DFT results

Formula  Symmetry  Theory  Calculated least direct gap [eV]  Calculated band gap with spin-orbit coupling [eV]  Density [g/cm³]  Energy above competing phases [meV/atom]
YBiO4  P4212  HSE06+D3  2.69  2.65  7.95  -4